Simulation summary

Q: What does r2SCAN meta-GGA give for orthorhombic TaNbAsP (space group Imm2) (ε_biax = +1.5% in the (001) plane, all other strains zero)?
A: The avg. Fermi velocity v_F is 3.542 10⁵ m/s, the strain energy per atom is 10.52 meV per atom and the direction-averaged in-plane stress σ_ip (positive for tension) is 6.706 GPa.